DFT results

ZnBe2SSe2 [Cmc21] by PBEsol -> electron effective mass m* 0.42 m_e
Mg4Ca4SeSTe6 [Pm] by PBEsol -> electron effective mass m* 0.24 m_e
Pb5SSe4 [R3m] by HSE06 -> electron effective mass m* 0.40 m_e
InScS2 [P63/mmc] by r2SCAN -> electron effective mass m* 0.41 m_e
Cd2SnGeP4 [I-4] by HSE06 -> electron effective mass m* 0.10 m_e
MgCd2ZnSe4 [R3m] by PBEsol -> electron effective mass m* 0.09 m_e
CaMgTe2 [R-3m] by r2SCAN -> electron effective mass m* 0.35 m_e
lithium thioindate (LiInS2) [P3m1] by r2SCAN -> electron effective mass m* 0.60 m_e